Task: estimate the rMS-RPBEl result for Ta2MoSi2C5 (P3m1, #156) (P3m1 ordered phase, 0% dissimilar pairs) (remark: doubtful: it includes the strain energy of another functional's geometry).
Answer: E_rel (reference: P3m1 ordering, 43% unlike pairs) -96.75 meV/atom